Computed values

1. tetragonal barium superoxide (Ba(O$_2$)$_2$) [#136]: r²SCAN largest atom-resolved magnetic moment 0.32 μB, saturation magnetization 0.00 T, energy gain of the FM state over the most stable alternative spin configuration -2 meV per magnetic atom
2. triclinic ReMo$_4$Nb$_7$O$_{32}$ [#1]: HSE06 bandgap calculated with spin–orbit coupling (SOC) 1.24 eV
3. rhombohedral Al$_4$NiCo$_2$Mn [#166]: r²SCAN volume per atom 12.2 Å³/atom
4. tetragonal niobium digermanide (NbGe$_2$) [#139]: r²SCAN K$_0$ 152 GPa
5. WMnIr6 [P-6m2]: r²SCAN majority-minus-minority spin polarisation of the current 0.00 %, smallest principal value of the plasma frequency tensor 3.29 eV, highest Drude plasma frequency along any direction 4.46 eV, ρλ product 15.2 10⁻¹⁶ Ω m², resistivity–mean free path product along the most favorable axis 10.5 10⁻¹⁶ Ω m², highest ρλ among the transport axes 19.6 10⁻¹⁶ Ω m²
6. orthorhombic CoHoGe$_2$ [#63]: r²SCAN (remark: 4f moments left out) total magnetic moment per atom 0.00 Bohr magnetons per atom
7. triclinic Zn$_8$Cu$_{15}$KSi$_8$Te$_{16}$S$_{16}$ [#1], non-spin-polarized: r2SCANh calculated E$_{gap}$ 1.69 eV
8. orthorhombic iron oxyfluoride (FeOF) [#62]: r2SCAN+U E$_{form}$ -2.10 eV/atom
9. orthorhombic Ga$_2$ZnTi(100) surface [#51]: r²SCAN γ$_{surf}$ 1.50 J/m2
10. triclinic PtEr$_6$Cl$_{10}$ [#2]: the study of doping limits (r2SCAN+rVV10, against HSE06's band edges) lowest Fermi level attainable by p-type doping, referenced to the VBM -0.80 eV
11. Na2BaCuGaSi3 [Pmn21]: r²SCAN K$_0$ 41 GPa
12. rhombohedral Ta$_2$Ti$_2$In$_2$N$_3$ [#166]: r²SCAN total magnetic moment per atom 0.00 Bohr magnetons per atom
13. LiTcO2F4 [P-421m]: r2SCAN+rVV10 volume per atom 11.6 Å³/atom
14. monoclinic In$_2$CsSb$_3$ [#6]: r2SCAN+rVV10 K$_0$ 26 GPa
15. monoclinic MgSrTe$_2$ [#10]: DD-r2SCANH with spin-orbit coupling bandgap difference (lowest direct − fundamental, DD-r2SCANH) 0.00 eV
16. Magnéli phase Ti$_8$O$_{15}$: r²SCAN ρ 4.28 g/cm^3, decomposition energy ΔE$_d$ (compound minus competing phases) 3 meV atom⁻¹, cohesive energy (E$_{coh}$) 6.78 eV/atom, DOS at E$_F$ 0.23 per eV per atom